DFT results

We ran HISS on the interstitial O$_{2}$ molecule in InGaZnO$_{4}$ (amorphous, low density, 4.75 g/cm³) (at the edge of a void, where it stays an S = 1 O$_{2}$ molecule at net charge 0, one O with no metal neighbor and the other attached to Zn at 2.45 Å) (remark: a learned potential made the glass; not checked against measurements, and a related check on crystals missed; one site in one model; includes a lasting rearrangement of the glass) and found that its effective U of the defect is 0.76 eV.
When interstitial carbon close to the interface of SiO$_{2}$ with the (1$\bar{1}$00) face of 4H-SiC (1.1 Å into the amorphous SiO2 from interface 1, bonded to 1 C + 1 O at charge +2, bonded to 1 O + 2 Si at charge -2) is calculated with TASK (remark: one site in one model; includes a wider rearrangement of the stack; the same calculation in HSE06 missed its lab check), the effective U for charge state 0 is 1.26 eV.